| Formula | System | Method | Remark | Equilibrium length of the newly formed Cl-Zn bond in the optimized product structure [Å] |
|---|---|---|---|---|
| fluorinated (10-10)-oriented wurtzite ZnO, fluorine areal density 11.9×10¹⁴ cm⁻² | ligand transfer F* + SiCl4 → Cl* + SiFCl3, which hands Cl to a top Zn atom (originally bonded to 4 F and 1 O), surface unit cell of 1.34 nm² | r2SCAN+rVV10 | the surface is metastable, as it has a lower form | 2.29 |